formula & space group & system & method & result \\
\hline
RbPBr$_{6}$ & C2/m, No. 12 & -1.5% (001) biaxial strain & DFT (r2SCAN) & E$_{strain}$ 0.713 meV per atom; average in-plane stress (σ$_{xx}$ + σ$_{yy}$)/2 (tensile > 0) -0.228 GPa \\
monoclinic gallium monotelluride & - & +4.5% uniaxial deformation along [010], cell otherwise fixed & rVV10 & E$_{strain}$ 12.25 meV per atom; stress along the uniaxial loading direction (positive for tension) 2.634 GPa \\
CsLaTe$_{2}$ & R3m, No. 160 & -1.2% axial strain in the [11-20] direction & DFT (r2SCAN) & E$_{strain}$ 0.674 meV per atom; stress along the uniaxial loading direction (positive for tension) -0.412 GPa \\
antiperovskite Sr$_{3}$PbO & Pm-3m, No. 221 & +2% biaxial strain in (110), no Poisson relaxation & PET-OMAD-S (machine-learned potential) & E$_{strain}$ 7.256 meV per atom; average in-plane stress (σ$_{xx}$ + σ$_{yy}$)/2 (tensile > 0) 2.082 GPa \\
Ag2WS4 & I-42m & +3% uniaxial strain along [100] & r2SCAN+rVV10 & E$_{strain}$ 4.190 meV per atom; stress along the uniaxial loading direction (positive for tension) 1.817 GPa \\
ordered BeSe$_{0.5}$Te$_{0.5}$ & I-42d, No. 122 & +2.25% biaxial strain in (100), no Poisson relaxation & OFR2 & E$_{strain}$ 9.196 meV per atom; average in-plane stress (σ$_{xx}$ + σ$_{yy}$)/2 (tensile > 0) 3.246 GPa \\
Ge5Si & I-4m2 & +0.8% biaxial strain in the (001) plane & Tersoff (force field) & E$_{strain}$ 1.327 meV per atom; average in-plane stress (σ$_{xx}$ + σ$_{yy}$)/2 (tensile > 0) 1.208 GPa \\
tetragonal SrHfO3 & I4/mcm & +4.5% biaxial strain in the (100) plane, other dimensions held & DFT (PBEsol) & E$_{strain}$ 62.06 meV per atom; average in-plane stress (σ$_{xx}$ + σ$_{yy}$)/2 (tensile > 0) 14.63 GPa \\
In$_{4}$NPAs$_{2}$ & R3m, No. 160 & +2% axial strain in the [1-100] direction & SevenNet-0 (machine-learned potential) & E$_{strain}$ 1.654 meV per atom; stress along the uniaxial loading direction (positive for tension) 1.054 GPa \\
ZnSe (zinc monoselenide) & P3m1, No. 156 & +2% (0001) biaxial strain & PET-OMAD-S (machine-learned potential) & E$_{strain}$ 6.914 meV per atom; average in-plane stress (σ$_{xx}$ + σ$_{yy}$)/2 (tensile > 0) 2.399 GPa \\
hexagonal diamond elemental silicon & - & +0.75% (0001) biaxial strain & rMS-RPBEl & E$_{strain}$ 1.649 meV per atom; average in-plane stress (σ$_{xx}$ + σ$_{yy}$)/2 (tensile > 0) 1.722 GPa \\
La$_{2}$SeF$_{2}$Cl$_{2}$ & R-3m, No. 166 & +1.2% axial strain in the [1-100] direction & r2SCAN+D3(BJ) & E$_{strain}$ 0.985 meV per atom; stress along the uniaxial loading direction (positive for tension) 1.159 GPa \\